formula; space group; system; method; result
Sr6SnO8; Fm-3m; -; HSE06; "computed smallest valence-to-conduction band separation at the same k-point 4.05 eV; computed band-gap energy (incl. SOC) 3.96 eV"
lithium niobium oxide LiNbO₂; P6₃/mmc, #194; gap: own, wavelength: 589, thickness: 500; r2SCAN with independent particles and r2SCANh's gap; "variation of the optical absorption onset with polarisation 0.53 eV; abs. coeff. (589 nm) 0.00 per μm; theoretical maximum solar cell efficiency for a film 500 nm thick 14.3 %; electronic contribution to the relative permittivity at the independent-particle level 7.76"
calcium manganese tantalum oxide Ca₂MnTaO₆; P2₁/m, #11; -; r²SCAN; formation energy -3.03 eV per atom
ScAg₂In₄ intermetallic; P4/mmm, #123; -; r²SCAN; lowest principal value of ρe-ph at 300 K from r2SCAN with any correction for spin-orbit interaction 16.03 μΩ-cm